Simulation summary

[GGA-PBEsol] Pd4CuIn (C2/m): density of states within about 0.4 eV of the Fermi level = 0.595 states/eV per atom
[r²SCAN] MgHfAl₂ (P4/mmm), neutral Mg on the Hf site (Mg_{Hf}), 32-atom cell, μi = μi(pure element): formation energy = 1.5 eV
[HISS] Sr₂CaBN₃ (P4/mmm), (110) face, film thickness 10.4 Å: calculated smallest direct gap = 1.935 eV
[DD-PBE0] anatase TiO₂, substitutional Se impurity at the Ti site (Se_{Ti}), 1 out of 10: calculated widest gap near the Fermi level = 3.091 eV, calculated gap between filled and empty levels = 3.091 eV; vs lab value: undoped TiO2 (anatase, I41/amd): band gap 3.2 eV
[GGA-PBEsol] TaO2 (I41/a), (110) surface, 10.2 Å film: surface energy = 1.0 J/m²
[GGA-PBEsol] VCr₂AlB₄ (Pmmm), neutral O interstitial (Oᵢ), cell size N_atoms = 32: density of states within about 0.4 eV of the Fermi level = 0.358 states/eV per atom
[rVV10] PtTa₂S₆ (C2/m), substitutional Sb impurity at the S site (Sb_{S}) (site 2 of 3), 1 out of 18: substitution energy = 2.1 eV
[r2SCAN+rVV10] TiV2 (Fd-3m), neutral V vacancy, 24-atom cell, Ti-rich (remark: doubtful: it includes the strain energy of another functional's geometry): formation energy = 1.0 eV